Simulation summary

Within r2SCAN+rVV10, polar o-phase HfO2 with Ce on 6.25% of cation sites, the dopants occupying neighbouring cation planes one after another, perpendicular to the Pca2_1 c axis (mechanically free, Hf30Ce2O64 cell, monodomain, long axis as 1, polarization as 3, sign of P taken from the fluorite reference) is found to have a frozen-ion piezoelectric constant e33 of 0.62 C/m², an internal-strain contribution to the piezoelectric constant e33 of -2.16 C/m² and an elastic stiffness coefficient C33, clamped-ion contribution of 444 GPa. tellurium-doped ZrO2 in the polar Pca2_1 phase, Te on 6.25% of cation sites (σ = 0, Zr30Te2O64 SQS (one configuration), monodomain, direction 1 = longest axis, direction 3 = +P defined from the fluorite structure) was studied in r2SCAN+rVV10, where its frozen-ion piezoelectric constant e33 equals 0.66 C/m², its internal-strain contribution to the piezoelectric constant e33 equals -1.83 C/m² and its elastic stiffness coefficient C33, clamped-ion contribution equals 412 GPa. polar o-ZrO2 with 3.12% of the cations replaced by Sr and 1.56% of the O sites left vacant as compensation (single-domain (111) epitaxial film at -2% in-plane biaxial strain, single Zr31SrO63 SQS, 1 ∥ long axis, 3 ∥ polarization defined relative to the fluorite phase) was studied in r2SCAN+rVV10, where its frozen-ion piezoelectric constant e33 equals 0.61 C/m², its internal-strain contribution to the piezoelectric constant e33 equals -2.91 C/m² and its elastic stiffness coefficient C33, clamped-ion contribution equals 429 GPa. Within r2SCAN+rVV10, polar orthorhombic (Pca21) HfO2 with Sc on 6.25% of the cation sites and compensating vacancies on 1.56% of the O sites (stress-free, one quasi-random Hf30Sc2O63 cell, single domain, axis 1 the long one and 3 along the polarization as counted from fluorite) is found to have a frozen-ion piezoelectric constant e33 of 0.59 C/m², an internal-strain contribution to the piezoelectric constant e33 of -1.84 C/m² and an elastic stiffness coefficient C33, clamped-ion contribution of 449 GPa. Within r2SCAN+rVV10, Al-substituted polar orthorhombic HfO2 with Al on 6.25% of cation sites, having compensating vacancies on 1.56% and uncompensated vacancies on 1.56% of its O sites (σ = 0, Hf30Al2O62 SQS (one configuration), monodomain, direction 1 = longest axis, direction 3 = +P defined from the fluorite structure) is found to have a frozen-ion piezoelectric constant e33 of 0.56 C/m², an internal-strain contribution to the piezoelectric constant e33 of -2.07 C/m² and an elastic stiffness coefficient C33, clamped-ion contribution of 452 GPa. polar o-HfO2 with 6.25% of the cations replaced by Y and 1.56% of the O sites left vacant as compensation (single-domain (001) epitaxial film at +2% in-plane biaxial strain, single Hf30Y2O63 SQS, 1 ∥ long axis, 3 ∥ polarization defined relative to the fluorite phase) was studied in r2SCAN+rVV10, where its frozen-ion piezoelectric constant e33 equals 0.53 C/m², its internal-strain contribution to the piezoelectric constant e33 equals -2.49 C/m² and its elastic stiffness coefficient C33, clamped-ion contribution equals 423 GPa. wurtzite-structure GaN containing 8.33 at.% calcium and 8.33 at.% germanium relative to total cations (zero stress, single Ga40Ca4Ge4N48 SQS, monodomain state) was studied in r2SCAN+rVV10, where its frozen-ion piezoelectric constant e33 equals -0.82 C/m², its internal-strain contribution to the piezoelectric constant e33 equals 1.63 C/m² and its elastic stiffness coefficient C33, clamped-ion contribution equals 424 GPa. Within r2SCAN+rVV10, polar orthorhombic (Pca21) ZrO2 with Ga on 6.25% of the cation sites and compensating vacancies on 1.56% of the O sites ((001) film at +1% biaxial strain, one quasi-random Zr30Ga2O63 cell, single domain, axis 1 the long one and 3 along the polarization as counted from fluorite) is found to have a frozen-ion piezoelectric constant e33 of 0.56 C/m², an internal-strain contribution to the piezoelectric constant e33 of -2.12 C/m² and an elastic stiffness coefficient C33, clamped-ion contribution of 420 GPa. gadolinium-doped wurtzite GaN (33.3% of cation sites) (zero stress, single Ga32Gd16N48 SQS, monodomain state) was studied in r2SCAN+rVV10, where its frozen-ion piezoelectric constant e33 equals -0.87 C/m², its internal-strain contribution to the piezoelectric constant e33 equals 2.46 C/m² and its elastic stiffness coefficient C33, clamped-ion contribution equals 335 GPa. Within r2SCAN+rVV10, polar o-Hf0.75Zr0.25O2 with 6.25% of the cations replaced by Sc and 1.56% of the O sites left vacant as compensation (σ = 0, Hf23Zr7Sc2O63 SQS (one configuration), monodomain, direction 1 = longest axis, direction 3 = +P defined from the fluorite structure) is found to have a frozen-ion piezoelectric constant e33 of 0.60 C/m², an internal-strain contribution to the piezoelectric constant e33 of -1.87 C/m² and an elastic stiffness coefficient C33, clamped-ion contribution of 442 GPa. Within r2SCAN+rVV10, Lu/Ta co-substituted Pca2₁ HfO2 (Lu on 6.25% of cation sites, Ta on 6.25% of cation sites) (σ = 0, Hf28Lu2Ta2O64 SQS (one configuration), monodomain, direction 1 = longest axis, direction 3 = +P defined from the fluorite structure) is found to have a frozen-ion piezoelectric constant e33 of 0.62 C/m², an internal-strain contribution to the piezoelectric constant e33 of -2.01 C/m² and an elastic stiffness coefficient C33, clamped-ion contribution of 452 GPa. indium-doped wurtzite AlN (8.33% of cation sites) (zero stress, single Al44In4N48 SQS, monodomain state) was studied in r2SCAN+rVV10, where its frozen-ion piezoelectric constant e33 equals -0.48 C/m², its internal-strain contribution to the piezoelectric constant e33 equals 1.92 C/m² and its elastic stiffness coefficient C33, clamped-ion contribution equals 461 GPa. wurtzite Al0.75Sc0.25N with Si on 18.8% of the cation sites and compensating vacancies on 6.25% of the cation sites (stress-free, one quasi-random Al24Sc12Si9N48 cell, single domain) was studied in r2SCAN+rVV10, where its frozen-ion piezoelectric constant e33 equals -0.41 C/m², its internal-strain contribution to the piezoelectric constant e33 equals 3.14 C/m² and its elastic stiffness coefficient C33, clamped-ion contribution equals 400 GPa. Within r2SCAN+rVV10, wurtzite GaN with Mg on 6.25% of the cation sites and W on 2.08% of the cation sites (stress-free, one quasi-random Ga44Mg3WN48 cell, single domain) is found to have a frozen-ion piezoelectric constant e33 of -0.83 C/m², an internal-strain contribution to the piezoelectric constant e33 of 1.69 C/m² and an elastic stiffness coefficient C33, clamped-ion contribution of 449 GPa. Within r2SCAN+rVV10, wurtzite GaN with Ca on 8.33% of the cation sites and Zr on 8.33% of the cation sites (stress-free, one quasi-random Ga40Ca4Zr4N48 cell, single domain) is found to have a frozen-ion piezoelectric constant e33 of -0.86 C/m², an internal-strain contribution to the piezoelectric constant e33 of 1.99 C/m² and an elastic stiffness coefficient C33, clamped-ion contribution of 400 GPa. Within r2SCAN+rVV10, wurtzite-structure ZnO containing 16.7 at.% lithium and 16.7 at.% boron relative to total cations (zero stress, single Zn32Li8B8O48 SQS, monodomain state) is found to have a frozen-ion piezoelectric constant e33 of -0.51 C/m², an internal-strain contribution to the piezoelectric constant e33 of 1.86 C/m² and an elastic stiffness coefficient C33, clamped-ion contribution of 342 GPa. polar orthorhombic (Pca21) Hf0.5Zr0.5O2 with Yb on 12.5% of the cation sites and compensating vacancies on 3.12% of the O sites (stress-free, one quasi-random Hf14Zr14Yb4O62 cell, single domain, axis 1 the long one and 3 along the polarization as counted from fluorite) was studied in r2SCAN+rVV10 (remark: functionals disagree widely), where its frozen-ion piezoelectric constant e33 equals 0.50 C/m² and its internal-strain contribution to the piezoelectric constant e33 equals -1.17 C/m². Within r2SCAN+rVV10, polar orthorhombic (Pca21) Hf0.5Zr0.5O2 with Gd on 12.5% of the cation sites and compensating vacancies on 3.12% of the O sites ((001) film at +2% biaxial strain, one quasi-random Hf14Zr14Gd4O62 cell, single domain, axis 1 the long one and 3 along the polarization as counted from fluorite) is found to have a frozen-ion piezoelectric constant e33 of 0.48 C/m², an internal-strain contribution to the piezoelectric constant e33 of -2.18 C/m² and an elastic stiffness coefficient C33, clamped-ion contribution of 395 GPa. scandium-doped wurtzite AlN (27.1% of cation sites) ((0001) monodomain film, in-plane biaxial strain 0%, a single quasi-random Al35Sc13N48 configuration) was studied in r2SCAN+rVV10, where its frozen-ion piezoelectric constant e33 equals -0.51 C/m², its internal-strain contribution to the piezoelectric constant e33 equals 2.75 C/m² and its elastic stiffness coefficient C33, clamped-ion contribution equals 382 GPa. wurtzite GaN with La on 16.7% of the cation sites ((0001) film at +3% biaxial strain, one quasi-random Ga40La8N48 cell, single domain) was studied in r2SCAN+rVV10, where its frozen-ion piezoelectric constant e33 equals -0.84 C/m², its internal-strain contribution to the piezoelectric constant e33 equals 2.10 C/m² and its elastic stiffness coefficient C33, clamped-ion contribution equals 346 GPa. Within r2SCAN+rVV10, Al/Nb co-substituted Pca2₁ Hf0.5Zr0.5O2 (Al on 12.5% of cation sites, Nb on 12.5% of cation sites) (σ = 0, Hf12Zr12Al4Nb4O64 SQS (one configuration), monodomain, direction 1 = longest axis, direction 3 = +P defined from the fluorite structure) (remark: functionals disagree widely) is found to have a frozen-ion piezoelectric constant e33 of 0.53 C/m² and an internal-strain contribution to the piezoelectric constant e33 of -2.59 C/m². polar orthorhombic HfO2 whose cation sites are 3.12% La and 3.12% Sc, with 1.56% of the O sites vacant to compensate (σ = 0, Hf30LaScO63 SQS (one configuration), monodomain, direction 1 = longest axis, direction 3 = +P defined from the fluorite structure) was studied in r2SCAN+rVV10, where its frozen-ion piezoelectric constant e33 equals 0.58 C/m², its internal-strain contribution to the piezoelectric constant e33 equals -2.01 C/m² and its elastic stiffness coefficient C33, clamped-ion contribution equals 440 GPa. Within r2SCAN+rVV10, scandium-doped wurtzite AlN (8.33% of cation sites) ((0001) monodomain film, in-plane biaxial strain +1%, a single quasi-random Al44Sc4N48 configuration) is found to have a frozen-ion piezoelectric constant e33 of -0.41 C/m², an internal-strain contribution to the piezoelectric constant e33 of 2.39 C/m² and an elastic stiffness coefficient C33, clamped-ion contribution of 424 GPa. Within r2SCAN+rVV10, wurtzite-structure Al0.67Sc0.33N containing 8.33 at.% zinc and 8.33 at.% titanium relative to total cations (zero stress, single Al24Sc16Ti4Zn4N48 SQS, monodomain state) (remark: functionals disagree widely) is found to have a frozen-ion piezoelectric constant e33 of -0.59 C/m² and an internal-strain contribution to the piezoelectric constant e33 of 3.65 C/m².